DFT results

Q: What does r²SCAN give for a Ga atom (bonded to 4 O; 2.96 Å from the defect) at an O vacancy (charge 0; the missing O was bonded to 1 In and 2 Ga; nearest metals Ga at 1.6 Å, Ga at 1.7 Å, In at 2.0 Å, Ga at 3.0 Å and Ga at 3.3 Å) in amorphous In-Ga-Zn-O (In:Ga:Zn = 1:4:1) (remark: such values missed their lab check; a learned potential made the glass)?
A: The ⁷¹Ga quadrupole coupling C_Q (eQV_zz/h) is 12.8 MHz and the asymmetry parameter of the nuclear quadrupole interaction is 0.81.

Q: What does LAK on r2SCAN geometries give for a Ga atom (bonded to 4 O; 3.35 Å from the defect) at interstitial H (charge -1; as H on metal; nearest metals In at 1.7 Å, Ga at 2.5 Å, Ga at 2.6 Å, Zn at 3.2 Å and Ga at 3.3 Å) in amorphous In-Ga-Zn-O (In:Ga:Zn = 2:2:1) (remark: such values missed their lab check; a learned potential made the glass; usually not the lowest form at this charge; includes a lasting rearrangement of the glass)?
A: The ⁷¹Ga quadrupole coupling C_Q (eQV_zz/h) is -14.5 MHz.

Q: What does r²SCAN give for a Ga atom (neighbours O at 1.81, 1.84 and 1.87 Å; H at 1.58 Å; nearest metal Zn at 2.93 Å; 1.58 Å from the defect) at interstitial H (charge -1; as H on metal; nearest metals Ga at 1.6 Å, Ga at 2.0 Å, Zn at 2.6 Å, Zn at 3.1 Å and In at 3.3 Å) in amorphous In-Ga-Zn oxide (In:Ga:Zn = 2:1:3) (remark: such values missed their lab check; a learned potential made the glass; usually not the lowest form at this charge)?
A: The ⁷¹Ga quadrupole coupling C_Q (eQV_zz/h) is 8.6 MHz and the asymmetry parameter of the nuclear quadrupole interaction is 0.56.

Q: What does LAK on r2SCAN geometries give for a Ga atom (bonded to 4 O; 3.89 Å from the defect) at an O vacancy (charge 0; the missing O was bonded to 2 In, 1 Ga and 1 Zn; nearest metals Ga at 1.7 Å, In at 2.0 Å, In at 2.2 Å, Zn at 2.2 Å and Zn at 3.1 Å) in amorphous In-Ga-Zn-O (In:Ga:Zn = 2:1:1) (remark: such values missed their lab check; a learned potential made the glass; it may ionize in a larger cell)?
A: The ⁷¹Ga quadrupole coupling C_Q (eQV_zz/h) is -19.9 MHz.

Task: estimate the r²SCAN result for a Ga atom (neighbours O at 1.83, 1.84 and 1.84 Å; H at 1.60 Å; nearest metal Zn at 2.94 Å; 1.6 Å from the defect) at an O vacancy holding one H (charge -1; as H on metal; the missing O was bonded to 1 Ga and 3 Zn; nearest metals Ga at 1.7 Å, Zn at 1.8 Å, Zn at 2.1 Å, Ga at 3.7 Å and In at 3.7 Å) in amorphous InGaZnO4 of low density (4.75 g/cm³) (remark: such values missed their lab check; a learned potential made the glass; it may ionize in a larger cell; metals trap two of the electrons, and in HSE06 such forms are almost never as stable as charge +1).
Answer: ⁷¹Ga quadrupole coupling C_Q (eQV_zz/h) 15.3 MHz and asymmetry parameter of the nuclear quadrupole interaction 0.59

Task: estimate the LAK on r2SCAN geometries result for a Ga atom (bonded to 5 O; 3.86 Å from the defect) at an O vacancy holding one H (charge +1; as H on metal; the missing O was bonded to 2 In and 2 Zn; nearest metals Zn at 1.8 Å, Zn at 1.9 Å, In at 2.2 Å, In at 2.6 Å and Ga at 3.4 Å) in amorphous In-Ga-Zn-O (In:Ga:Zn = 2:1:2) (remark: such values missed their lab check; a learned potential made the glass).
Answer: ⁷¹Ga quadrupole coupling C_Q (eQV_zz/h) 11.7 MHz

Q: What does LAK on r2SCAN geometries give for a Ga atom (bonded to 4 O; 3.13 Å from the defect) at an O vacancy holding one H (charge -1; as H on metal; the missing O was bonded to 1 In, 1 Ga and 2 Zn; nearest metals Zn at 1.6 Å, In at 1.6 Å, Zn at 2.1 Å, Zn at 2.4 Å and Ga at 2.9 Å) in amorphous In-Ga-Zn oxide (In:Ga:Zn = 1:1:4) (remark: such values missed their lab check; a learned potential made the glass; it may ionize in a larger cell; metals trap two of the electrons, and in HSE06 such forms are almost never as stable as charge +1)?
A: The ⁷¹Ga quadrupole coupling C_Q (eQV_zz/h) is 7.8 MHz.

Q: What does LAK on r2SCAN geometries give for a Ga atom (bonded to 5 O at 1.87 to 1.99 Å) in amorphous oxide of In and Ga in the atomic ratio 1:2 (defect-free, quenched sample 2) (remark: such values missed their lab check; a learned potential made the glass)?
A: The ⁷¹Ga quadrupole coupling C_Q (eQV_zz/h) is -6.1 MHz.

Task: estimate the HSE06 on r2SCAN geometries result for a Ga atom (bonded to 4 O at 1.83 to 1.87 Å) in amorphous In-Ga-Zn oxide (In:Ga:Zn = 3:1:1) (defect-free, quenched sample 4) (remark: such values missed their lab check; a learned potential made the glass).
Answer: ⁷¹Ga quadrupole coupling C_Q (eQV_zz/h) -15.5 MHz

Task: estimate the LAK on r2SCAN geometries result for a Ga atom (bonded to 4 O; 3.80 Å from the defect) at interstitial H (charge -1; as a hydroxyl; nearest metals Ga at 2.4 Å, In at 2.5 Å, Ga at 3.0 Å, In at 3.3 Å and Ga at 3.3 Å) in amorphous In-Ga-Zn-O (In:Ga:Zn = 1:2:1) (remark: such values missed their lab check; a learned potential made the glass; metals trap two of the electrons, and in HSE06 such forms are almost never as stable as charge +1; includes a lasting rearrangement of the glass; the sign means little, as η is near 1).
Answer: ⁷¹Ga quadrupole coupling C_Q (eQV_zz/h) 17.1 MHz

Task: estimate the HSE06 on r2SCAN geometries result for a Ga atom (neighbours O at 1.75, 1.76 and 1.77 Å; nearest metal Zn at 3.01 Å; 2.41 Å from the defect) at an O vacancy (charge +2; the missing O was bonded to 2 Ga and 2 Zn; nearest metals Zn at 2.4 Å, Ga at 2.4 Å, Zn at 2.5 Å, Ga at 3.0 Å and Zn at 3.1 Å) in amorphous In-Ga-Zn-O (In:Ga:Zn = 1:3:6) (remark: such values missed their lab check; a learned potential made the glass).
Answer: ⁷¹Ga quadrupole coupling C_Q (eQV_zz/h) 69.3 MHz and asymmetry parameter of the nuclear quadrupole interaction 0.08

Task: estimate the LAK on r2SCAN geometries result for a Ga atom (bonded to 4 O; 3.88 Å from the defect) at an O vacancy holding one H (charge -1; as H on metal; the missing O was bonded to 2 In and 1 Ga; nearest metals Ga at 1.8 Å, In at 1.8 Å, In at 2.0 Å, Ga at 3.2 Å and Ga at 3.2 Å) in amorphous In-Ga-Zn oxide (In:Ga:Zn = 1:3:2) (remark: such values missed their lab check; a learned potential made the glass; it may ionize in a larger cell; metals trap two of the electrons, and in HSE06 such forms are almost never as stable as charge +1; the sign means little, as η is near 1).
Answer: ⁷¹Ga quadrupole coupling C_Q (eQV_zz/h) 18.3 MHz

Task: estimate the HSE06 on r2SCAN geometries result for a Ga atom (bonded to 5 O; 3.48 Å from the defect) at interstitial H (charge -1; as a hydroxyl; nearest metals Ga at 2.3 Å, Zn at 2.4 Å, Ga at 2.5 Å, Ga at 2.6 Å and Ga at 2.7 Å) in amorphous oxide of Ga and Zn in the atomic ratio 5:1 (remark: such values missed their lab check; a learned potential made the glass; metals trap two of the electrons, and in HSE06 such forms are almost never as stable as charge +1; includes a lasting rearrangement of the glass).
Answer: ⁷¹Ga quadrupole coupling C_Q (eQV_zz/h) 12.5 MHz

Task: estimate the r²SCAN result for a Ga atom (bonded to 4 O at 1.85 to 1.91 Å) in Ga$_2$O$_3$ in the amorphous state (defect-free, quenched sample 3) (remark: such values missed their lab check; a learned potential made the glass).
Answer: ⁷¹Ga quadrupole coupling C_Q (eQV_zz/h) 32.7 MHz and asymmetry parameter of the nuclear quadrupole interaction 0.20

Task: estimate the r²SCAN result for a Ga atom (bonded to 4 O at 1.80 to 1.93 Å) in amorphous In-Ga-Zn-O (In:Ga:Zn = 2:3:1) (defect-free, quenched sample 2) (remark: such values missed their lab check; a learned potential made the glass).
Answer: ⁷¹Ga quadrupole coupling C_Q (eQV_zz/h) 23.3 MHz and asymmetry parameter of the nuclear quadrupole interaction 0.66

Task: estimate the HSE06 on r2SCAN geometries result for a Ga atom (bonded to 4 O at 1.83 to 1.92 Å) in amorphous In-Ga-Zn-O (In:Ga:Zn = 4:2:3) (defect-free, quenched sample 6) (remark: such values missed their lab check; a learned potential made the glass).
Answer: ⁷¹Ga quadrupole coupling C_Q (eQV_zz/h) 21.3 MHz